DFT results

[DFT-r2SCAN] indium gallium oxide (amorphous, 3 In per 1 Ga), O atom (bonded to 2 In and 1 Ga; 2.79 Å from the defect) at interstitial H (charge -1; as H on metal; nearest metals Ga at 1.6 Å, In at 2.4 Å, In at 3.1 Å, In at 3.3 Å and Ga at 3.6 Å) (remark: not checked against measurements; a learned potential made the glass; usually not the lowest form at this charge; includes a lasting rearrangement of the glass; without the cell's charged background, about 0.2 eV higher per unit of positive charge; with the core hole its sign may differ): initial-state chemical shift of the O 1s binding energy from its mean in the defect-free film = 0.38 eV, change in the atom's initial-state O 1s binding energy on introducing the defect = 0.14 eV